Simulation summary

- beta-Si₃N₄, antimony on the silicon site, charge +1, no free-carrier scattering, 1e20 defects/cm³, 300 K, relaxation-time approximation: r²SCAN + T-matrix and Boltzmann transport (remark: this method missed its lab check on dopants that give free carriers; the defect's scattering is probably a little low; may not be converged in the phonon mesh; this method makes the pure crystal's conductivity far too high) vibrational frequency below which modes carry 50% of the phonon heat flux 2.8 THz, phonon MFP Λ at κ_cum/κL = 50% 160 nm
- 3C-SiC, antimony on the silicon site, charge +1, no free-carrier scattering, 1e20 defects/cm³, 300 K, relaxation-time approximation: r²SCAN + T-matrix and Boltzmann transport (remark: this method missed its lab check on dopants that give free carriers; the defect's scattering is probably a little low; may not be converged in the phonon mesh) vibrational frequency below which modes carry 50% of the phonon heat flux 2.6 THz, phonon MFP Λ at κ_cum/κL = 50% 860 nm
- bixbyite In₂O₃, indium monovacancy (V_In), S6-symmetric In site, charge -3, no free-carrier scattering, 1e20 defects/cm³, 300 K, relaxation-time approximation: HSE06 (partly with r²SCAN force constants) + T-matrix and Boltzmann transport (remark: the same calculation in r2SCAN missed its lab check on dopants that give free carriers; the defect's scattering is probably a little low; a lower structure may have been missed; this charge state may not be the stable one) vibrational frequency below which modes carry 50% of the phonon heat flux 1.2 THz, phonon MFP Λ at κ_cum/κL = 50% 140 nm
- GaAs, carbon on the arsenic site, charge -1, no free-carrier scattering, 1e20 defects/cm³, 300 K, relaxation-time approximation: HSE06 (partly with r²SCAN force constants) + T-matrix and Boltzmann transport (remark: the same calculation in r2SCAN missed its lab check on dopants that give free carriers; the defect's scattering is probably a little low) vibrational frequency below which modes carry 50% of the phonon heat flux 1.5 THz, phonon MFP Λ at κ_cum/κL = 50% 320 nm